First-principles data

chromium niobate (CrNbO4) (space group I4_1md, tetragonal) | DFT-HSE06 | high-frequency relative permittivity: 5.39 | refractive index: 2.32 | linear birefringence: 0.101 | sub-bandgap reflectance: 0.158 | electronic polarisability: 9.28 Å³ per formula unit
Sr3CrN3 (space group P6_3/m, hexagonal), mobile electrons | HSE06 with spin–orbit coupling | thermoelectric power at 900 K and a carrier density of 1e+18 cm⁻³: -12 uV/K | thermoelectric power at 900 K and a carrier density of 1e+19 cm⁻³: -12 uV/K | thermoelectric power at 900 K and a carrier density of 1e+20 cm⁻³: -12 uV/K | thermoelectric power at 900 K and a carrier density of 1e+21 cm⁻³: -2 uV/K
KCaUCl6 (space group P-31c, trigonal) | r²SCAN+U | specific isochoric heat capacity cv at T = 298 K: 0.405 J g⁻¹ K⁻¹
ZnMnTi2O6 (space group R3, rhombohedral), at T = 600 K | r²SCAN+U | size of cubic forces relative to harmonic forces in per cent for classical thermal motion: 21 | Γ_4ph as a percentage of Γ_total for heat-carrying phonons: 17 | off-diagonal contribution to lattice thermal conductivity in percent: 27